First-principles data

- SnSb₂Te₄ in R3̄m, no. 166, 2D form, 1 layer: TPSS effective mass of electrons 0.10 m₀
- Hf2ZrS4Se2 in C2/m, sheet, 1 layer: r²SCAN (remark: doubtful) effective mass of electrons 0.46 m₀
- Zr₂Si₂SO₇ in Cm, no. 8: SCAN effective mass of electrons 1.85 m₀
- InGaAl2O6 in R3: PBE+D3 effective mass of electrons 0.30 m₀
- Zr₂TiSnS₈, 2D form: PBEsol effective mass of electrons 0.39 m₀
- Sc₃In₃Y₂N₈ in Pm, no. 6: mBJ effective mass of electrons 0.44 m₀
- tetradymite-type Bi₂Te₂Se in R3̄m, no. 166, 2D form, 3 layers: vdW-DF2 effective mass of electrons 0.09 m₀
- ordered Sn₀.₅Ge₀.₅S in P2₁/m, no. 11: LDA (remark: doubtful) effective mass of electrons 0.23 m₀
- ordered AlP₀.₅As₀.₅ in R3m, no. 160: revTPSS effective mass of electrons 0.32 m₀
- Y₂Sc₆AlInN₁₀ in P1, no. 1: LDA effective mass of electrons 0.28 m₀
- InGa₅Al₂P₈ in I4̄, no. 82: revPBE+D3(BJ) effective mass of electrons 0.33 m₀
- GeSb2S2Te2 in R3m: LDA (remark: doubtful: the gap is so narrow that the bands may be inverted) effective mass of electrons 0.15 m₀
- red HgI₂, 2D form, 1 layer: GLLB-SC effective mass of electrons 0.50 m₀
- BiSb₅Te₉ in Cm, no. 8, 2D form, 1 layer: LDA effective mass of electrons 0.09 m₀
- CdI2-type HfS₂, 2D form, 3 layers: LDA effective mass of electrons 0.43 m₀
- ScInSi2O7 in C2: r²SCAN effective mass of electrons 0.55 m₀